Computed values

With r2SCAN+rVV10 with HSE06 band edges, we obtain for the Cu(Al) defect in ordered Ga0.5Al0.5Sb (space group P-4m2) (ordered structure, atoms exchanged with the bulk elements) (remark: not checked against measurements) a formation energy with Fermi level in mid gap of 1.53 eV and a most stable charge with Fermi level in mid gap of -2 e.
With BEEF-vdW on rev-vdW-DF2 geometries, we obtain for an ordered monolayer of the sulfonic acid C12H26O3S (R-SO3H → RSO3* + ½ H2, R = dodecyl) on unfunctionalized NiAl(110) (grafting density 3.46 molecules/nm², 2 per simulation cell) (remark: not checked against measurements) a reaction energy per molecule (from the uncoated surface and the gas, negative if favourable) of -2.46 eV and a work function of the uncoated surface of 4.91 eV.
Calculations on Nb(Sn)–Zn(Sn) in rutile tin(IV) oxide (space group P4_2/mnm) (charge +1, spin 1, about C1 symmetry, nucleus: Sn with 6 O at 2.02 to 2.20 Å, 4.93 Å from the atom with the most spin) with r2SCAN on HSE06 geometries (remark: the isotropic part lacks core polarization) yield an isotropic ¹¹⁹Sn hyperfine coupling a of 77.5 MHz and an axial ¹¹⁹Sn hyperfine coupling b (A∥ = a + 2b) of 2.87 MHz.
Calculations on atomic Br adsorbed on Si(111), with one H on each top Si atom (coverage 0.87 per nm²) with HSE06-D3//r2SCAN+rVV10 (remark: not checked against measurements) yield an adsorption energy (negative if bound) of -1.05 eV and an adsorption energy (against half a free Br2 molecule) of 0.11 eV.
Calculations on Na(Zn)–S(O) in wurtzite zinc monoxide (charge 0, spin 1/2, about C3v symmetry, nucleus: Zn with 4 O at 1.98 Å, 3.15 Å from the atom with the most spin) with HSE06 hybrid DFT (remark: this charge is never the stable one; the isotropic part lacks core polarization) yield an isotropic ⁶⁷Zn hyperfine coupling a of -8.16 MHz and an axial ⁶⁷Zn hyperfine coupling b (A∥ = a + 2b) of 0.14 MHz.
With CCSD(T) with measured sublimation enthalpies, we obtain for the reaction PtF6(g) + 1/2 B2H6(g) → Pt(s) + BF3(g) + 3 HF(g) a reaction enthalpy at 298 K of -14.91 eV.
With r2SCAN+rVV10, we obtain for one H2 molecule in amorphous-phase MgAl2O4 (at one cell's bottleneck, in a ring of 4 Al, 1 Mg and 5 O atoms, centred 1.55 Å from the nearest atom of the undisturbed glass, closest contact H to O 1.89 Å, at the transition state) (remark: a learned potential made the glass) a Bader charge of the molecule of -0.04 e, a bond length in the molecule of 0.741 Å, a largest displacement of an atom of the glass of 0.69 Å and a strain energy of the glass of 0.73 eV.
Calculations on the reaction AsH3(g) + CH3* → AsH2* + CH4(g) (exchange with a surface group; the molecule's H atom bonds to the surface group's C atom, and the rest of the molecule stays on the surface) at a surface Ga atom on otherwise uncovered (110) surface of GaSb (with an H-terminated Sb neighbour, 1.58 nm² supercell) with rev-vdW-DF2//r2SCAN+rVV10 (remark: not checked against measurements) yield an adsorption energy before reaction (negative if bound) of -0.51 eV, a reaction energy (from the separated reactants to the separated products) of -0.93 eV, a reaction energy (from the separated reactants to the adsorbed products, before desorption) of -1.10 eV and a desorption energy of the gaseous product of 0.17 eV.
With HSE06 hybrid DFT, we obtain for the Os(Ti) defect in rutile titanium(IV) oxide (space group P4_2/mnm) (μ_tot(q = +2) = 2 μB, μ_tot(q = +1) = 3 μB) (remark: depends on the cell's size; such values missed their lab check) an emission width at 0 K (electron capture at charge +2) of 0.54 eV.
Calculations on F on O's site next to F on O's site in alpha-Al2O3 (space group R-3c) (charge -1, spin 1/2, about C1 symmetry, nucleus: Al with 1 F at 1.89 Å and 2 O at 1.89 to 1.93 Å, with the most spin) with r2SCAN on HSE06 geometries (remark: this charge is never the stable one) yield a quadrupole coupling eQVzz/h of ²⁷Al of 13.3 MHz and a net spin on the atom (in its Voronoi cell) of 0.244 electrons.
With HSE06 on r2SCAN geometries, we obtain for an In atom (bonded to 5 O; 3.22 Å from the defect) at an O vacancy holding one H (charge -1; as H on metal; the missing O was bonded to 1 In, 2 Ga and 1 Zn; nearest metals Ga at 1.6 Å, Ga at 1.6 Å, Zn at 2.1 Å, In at 2.1 Å and In at 3.7 Å) in amorphous multicomponent oxide with In, Ga and Zn cations in a mole ratio of 2:1:1 (remark: such values missed their lab check, which had only other elements; a learned potential made the glass; it may ionize in a larger cell; metals trap two of the electrons, and in HSE06 such forms are almost never as stable as charge +1) a quadrupole coupling C_Q of ¹¹⁵In of -167 MHz.
With r2SCAN+rVV10 on r2SCAN geometries, we obtain for the recoil ejection of SiCl from the surface of α-quartz SiO2(0001) + 0.7 HCl nm⁻² (added to the bare, siloxane-closed surface) (center-of-mass impulse on SiCl along the outward normal, with its Si atom 1.94 Å below the highest atom and 3 Si-O bonds to the substrate, cell area 1.44 nm², T = 0 K) (remark: not checked against measurements) a frozen-atom removal energy (to take neutral SiCl far away with every atom frozen) of 15.82 eV.
Calculations on adsorbed CH3 on the aluminum-terminated (100) surface of RuAl already bearing 1.9 PF3 per square nanometer (lateral cell area: 1.07 nm²) with r2SCAN+rVV10//rev-vdW-DF2 (remark: the same calculation in rev-vdW-DF2 missed its lab check on clean surfaces) yield an adsorption energy (negative if bound) of -1.98 eV and a change in adsorption energy from the clean surface (positive if weaker) of 0.15 eV.
Calculations on gaseous GaHMe2 (name: hydridodimethylgallium) with binary-encounter-Bethe (BEB) theory on G0W0 levels//ωB97X-D3(BJ) (remark: not checked against measurements) yield a total electron-impact ionization cross section at 12 eV of 0.438 Å², a total electron-impact ionization cross section at 15 eV of 1.45 Å², a total electron-impact ionization cross section at 20 eV of 3.90 Å², a total electron-impact ionization cross section at 30 eV of 7.16 Å², a total electron-impact ionization cross section at 50 eV of 9.71 Å² and a total electron-impact ionization cross section at 70 eV of 10.2 Å².
Calculations on As(N)–Cd(Ga) in wurtzite gallium mononitride (space group P6_3mc) (most stable geometry for each charge state) with DD-r2SCAN (remark: not checked against measurements) yield a relaxation volume (charge 0) of 23.4 Å³, a slope of the formation energy with tensile biaxial strain in the (001) plane (charge 0) of -413 meV/%, a slope of the formation energy with tensile strain under uniaxial stress along [100] (charge 0, minimum over orientations) of -201 meV/% and a slope of the formation energy with tensile strain under uniaxial stress along [100] (charge 0, maximum over orientations) of -108 meV/%.
With HSE06 hybrid DFT, we obtain for Al(Si)–F(O) in zircon-type hafnium(IV) silicate (charge +1, spin 1/2, about C1 symmetry, nucleus: Si with 4 O at 1.63 Å, 3.28 Å from the atom with the most spin) a net spin on the atom (in its Voronoi cell) of -0.001 electrons and a net p spin on the atom (in its PAW sphere) of -0.001 electrons.